DFT results

MACE-MPA-0 (machine-learned potential) run on Ga₂AlB₂P₅ (space group Cm, No. 8) finished: lowest ω_opt(Γ) (< 0 if imaginary) = 83.13 cm-1
DFT-PBEsol run on BaCu₃O₄ (space group Cmmm, No. 65), uniaxial strain ∥ [001]: +1.5% finished: lowest ω_opt(Γ) (< 0 if imaginary) = 100.8 cm-1
DFT-PBEsol run on MnFe₂Si₃ (space group Cmmm, No. 65), fixed MnFe₂Ge₃ cell finished: lowest ω_opt(Γ) (< 0 if imaginary) = 186.2 cm-1
HSE06+D3(BJ) run on In2Si4O11 (space group P-1) finished: lowest ω_opt(Γ) (< 0 if imaginary) = -217.5 cm-1
DFT-PBEsol run on RbO₄Cl (space group I4̄2m, No. 121) finished: lowest ω_opt(Γ) (< 0 if imaginary) = 37.89 cm-1
MACE-MPA-0+D3(BJ) (machine-learned potential) run on LiSr2AgO4 (space group P4/mmm) finished: lowest ω_opt(Γ) (< 0 if imaginary) = 96.16 cm-1
PET-OMAD-S+D3(BJ) (machine-learned potential) run on BiSbSeTe2 (space group P2/m) finished: lowest ω_opt(Γ) (< 0 if imaginary) = 47.94 cm-1
MACE-MPA-0 (machine-learned potential) run on MoAu₅ (space group Cmmm, No. 65) (remark: not the ground state) finished: lowest ω_opt(Γ) (< 0 if imaginary) = 62.61 cm-1